Computed values

We ran hybrid DFT (HSE06) on an adatom of Al on free-standing monolayer 2H-MoTe2 (remark: not checked against measurements) and found that its binding energy of the free neutral atom to the sheet (positive if bound) is 1.34 eV.
We ran r²SCAN+rVV10 on an adatom of Pt on free-standing monolayer 1T-PtSe2 (remark: not checked against measurements) and found that its binding energy of the free neutral atom to the sheet (positive if bound) is 3.57 eV.